First-principles data

rhombohedral ScY3La3Se8 (R-3m), neutral vacant selenium site (Va_Se) (5-fold site), 30-atom cell, from the pure elements
functional: HSE
remark: doubtful: it includes the strain energy of another functional's geometry
E_form: 4.58 eV

hexagonal ZnTi4N3 (P63/mmc)
functional: GGA-PBEsol
B0: 201 GPa

monoclinic AuAgBa4O4F2 (C2/m)
functional: r²SCAN
B0: 49 GPa

monoclinic ordered K1.5Na0.5ZnSn (Pm)
functional: r²SCAN
computed widest DOS gap near the Fermi level EF: 0.311 eV
computed highest occupied to lowest unoccupied eigenvalue gap: 0.311 eV

rhombohedral Ni2PdGe4 (R-3m), neutral vacant germanium site (Va_Ge) (10-fold site), 28-atom cell
functional: HSE
electronic DOS in a window of about ±0.4 eV centered on the Fermi energy: 0.269 states/eV per atom

Fe4Pt3Pd2 (C2/m), (001) surface, 15.3 Å film
functional: r²SCAN
vacuum work function: 4.82 eV

Al6P2As3Sb (P3m1), neutral P-on-As antisite (site 3 of 3), 48-atom cell
functional: HSE
computed widest DOS gap near the Fermi level EF: 1.104 eV
computed highest occupied to lowest unoccupied eigenvalue gap: 1.104 eV

monoclinic ordered Ga0.2Al0.8As0.4Sb0.6 (Cm), (010) surface plane, 8.4 Å film
functional: HSE
computed direct gap Eg,dir: 1.501 eV

monoclinic ordered Cd0.625Hg0.375Se0.5Te0.5 (Pm), phosphorus-for-tellurium substitution (P_Te) (site 1 of 4), 1 in 8
functional: r²SCAN
energy of substitution: 1.68 eV

δ-Al3Pd2
functional: LDA
electronic DOS in a window of about ±0.2 eV centered on the Fermi energy: 0.232 states/eV per atom

monoclinic Co5Ir2 (C2/m), (001) surface plane, 11.2 Å film
functional: GGA-PBEsol
remark: doubtful: two programs disagree under PBEsol
magnetization M: 1.01 μB per atom

trigonal RhLiSe2 (P-3m1), (10-10) surface plane, 9.8 Å film
functional: GGA-PBEsol
vacuum work function: 5.20 eV

hexagonal ordered Ti2Sn0.5Si0.5N (P-6m2)
functional: LDA
electronic DOS in a window of about ±0.4 eV centered on the Fermi energy: 0.584 states/eV per atom

monoclinic RuTi12Si23 (P2)
functional: HSE
electronic DOS in a window of about ±0.4 eV centered on the Fermi energy: 0.310 states/eV per atom

La2ZnPtO6 (C2/m), Ga substituting for Zn, 1 in 4
functional: r²SCAN
cell parameter a: 9.806 angstrom
lattice constant b: 5.553 angstrom
c-axis lattice parameter: 5.705 angstrom
average bond length at the dopant site (6 nearest neighbors): 1.984 angstrom
volume change per atom: 0.121 %

tetragonal Sc2SbTe (P4/mmm)
functional: LDA
remark: doubtful
electronic DOS in a window of about ±0.4 eV centered on the Fermi energy: 0.530 states/eV per atom

PdAu2Sn2Sb2 (C2/m), (110) surface, 11.8 Å film
functional: GGA-PBEsol
electronic DOS in a window of about ±0.2 eV centered on the Fermi energy: 0.384 states/eV per atom

rhombohedral Al9Y2Ca (R-3m), lutetium-for-yttrium substitution (Lu_Y), 1 in 8
functional: PET-OMat-S (machine-learned potential)
energy of substitution: 0.25 eV

monoclinic Mg6Hg3Se4S2Te3 (Cm)
functional: WC
remark: doubtful: it includes the strain energy of another functional's geometry
ΔEf: -0.88 eV/atom

rhombohedral HfTeHI (R3m), neutral tellurium on the iodine site (Te_I), 28-atom cell, from the pure elements
functional: r2SCAN+D3(BJ)
E_form: 1.29 eV

tetragonal Cu2RuTa (I4/mmm)
functional: N12
computed energy gap: 0.00 eV

bixbyite In2O3 (Ia-3), cobalt-for-indium substitution (Co_In) (site 1 of 2), 1 in 16
functional: HSE
remark: doubtful: a hybrid seldom loses a moment, so this one has probably kept a false state from its start
computed widest DOS gap near the Fermi level EF: 2.728 eV
computed highest occupied to lowest unoccupied eigenvalue gap: 2.728 eV
total spin magnetic moment of the cell: 0.000 μB
maximum local spin moment: 0.000 μB
experiment: undoped In2O3 (Ia-3): band gap = 2.7 eV (300 K, indirect)

tetragonal Bi2CuU (P4/nmm)
functional: HISS
remark: not the ground state
computed energy gap: 0.00 eV

Mn5Fe (P-6m2)
functional: PET-OMat-S (machine-learned potential)
polycrystalline transverse sound velocity: 3.614 km s⁻¹
elastic Debye temperature θD: 537.0 K

tetragonal RuTa2 (I4/mmm), (001) surface plane, 9.7 Å film
functional: vdW-DF2
vacuum work function: 4.52 eV

4H(b)-TaSe2, scandium-for-tantalum substitution (Sc_Ta) (site 1 of 2), 1 in 16
functional: HSE06+D3(BJ)
remark: doubtful: the cells may differ in a second way, such as a distortion that only some of them made, so their differences needn't come from the stated change
electronic DOS in a window of about ±0.4 eV centered on the Fermi energy: 0.360 states/eV per atom

tetragonal Au4W (I4/m)
functional: EAM (force field)
atomic volume: 17.4 Å³ per atom

trigonal ordered Cs0.5Rb0.5Te0.5Se0.5 (P3m1), arsenic-for-tellurium substitution (As_Te), 1 in 9
functional: GGA-PBEsol
energy of substitution: 1.55 eV

orthorhombic ordered Na0.5Li0.5BC (Pmm2)
functional: PET-OMAD-S (machine-learned potential)
GH: 87.81 GPa
Young's modulus (Voigt–Reuss–Hill average): 217.0 GPa
alloy formation enthalpy from the P-6m2 parent compounds NaBC and LiBC: 41.76 meV atom⁻¹
Hill-averaged Poisson ratio: 0.235
speed of sound (longitudinal, polycrystalline): 10.24 km s⁻¹
polycrystalline transverse sound velocity: 6.022 km s⁻¹

orthorhombic SnNi2Sb (Pbcm), (010) surface plane, 10.2 Å film
functional: r²SCAN
electronic DOS in a window of about ±0.2 eV centered on the Fermi energy: 0.562 states/eV per atom

monoclinic Sb3AsS6 (P21/m)
functional: rVV10
remark: doubtful: the gap is so narrow that the bands may be inverted
conduction-band effective mass: 0.30 m_0

B19 IrW
functional: LDA
electronic DOS in a window of about ±0.2 eV centered on the Fermi energy: 0.615 states/eV per atom
mean Fermi velocity ⟨vF⟩: 5.879 10⁵ m/s